- ordered Mg₀.₂₅Zn₀.₇₅S in P4̄3m, evaluated at temperature T = 300 K: r2SCAN median mean free path Λ of thermal energy carriers 280 nm, median group velocity of heat-carrying phonons 2.9 km s⁻¹, median phonon lifetime (heat-carrying modes) 96 ps
- Sc₆SeO₁₂ in R3̄, evaluated at temperature T = 300 K: r2SCAN median mean free path Λ of thermal energy carriers 34 nm, median group velocity of heat-carrying phonons 4.6 km s⁻¹, median phonon lifetime (heat-carrying modes) 6.7 ps
- chalcopyrite ZnGeSb2 in I-42d, at 600 K: r2SCAN+rVV10 median mean free path Λ of thermal energy carriers 110 nm, median group velocity of heat-carrying phonons 2.2 km s⁻¹, median phonon lifetime (heat-carrying modes) 50 ps
- lithium triniobate (LiNb₃O₈) in P2₁/c, evaluated at temperature T = 300 K: r2SCAN median mean free path Λ of thermal energy carriers 24 nm, median group velocity of heat-carrying phonons 3.0 km s⁻¹, median phonon lifetime (heat-carrying modes) 6.6 ps
- CaGaO(BO3) in Ccc2, at 300 K: r2SCAN median mean free path Λ of thermal energy carriers 39 nm, median group velocity of heat-carrying phonons 2.9 km s⁻¹, median phonon lifetime (heat-carrying modes) 11 ps
- MoO₅S in P1̄, evaluated at temperature T = 300 K: r2SCAN+U median mean free path Λ of thermal energy carriers 54 nm, median group velocity of heat-carrying phonons 4.1 km s⁻¹, median phonon lifetime (heat-carrying modes) 11 ps
- InScY₂S₆ in R3, evaluated at temperature T = 300 K: r2SCAN median mean free path Λ of thermal energy carriers 43 nm, median group velocity of heat-carrying phonons 2.4 km s⁻¹, median phonon lifetime (heat-carrying modes) 14 ps
- tau-manganese aluminum, evaluated at temperature T = 300 K: r2SCAN median mean free path Λ of thermal energy carriers 23 nm, median group velocity of heat-carrying phonons 3.3 km s⁻¹, median phonon lifetime (heat-carrying modes) 6.9 ps
- InMnZnS₄ in Imma, evaluated at temperature T = 600 K: r2SCAN median mean free path Λ of thermal energy carriers 34 nm, median group velocity of heat-carrying phonons 2.9 km s⁻¹, median phonon lifetime (heat-carrying modes) 11 ps
- yttrium oxytelluride (Y₂O₂Te) in Fddd, evaluated at temperature T = 300 K: r2SCAN median mean free path Λ of thermal energy carriers 20 nm, median group velocity of heat-carrying phonons 2.3 km s⁻¹, median phonon lifetime (heat-carrying modes) 9.6 ps
- ScCoTe in F4̄3m, evaluated at temperature T = 600 K: r2SCAN median mean free path Λ of thermal energy carriers 19 nm, median group velocity of heat-carrying phonons 2.9 km s⁻¹, median phonon lifetime (heat-carrying modes) 6.4 ps
- MnAlCrO4 in Imma, at 300 K: r2SCAN+U median mean free path Λ of thermal energy carriers 97 nm, median group velocity of heat-carrying phonons 4.2 km s⁻¹, median phonon lifetime (heat-carrying modes) 21 ps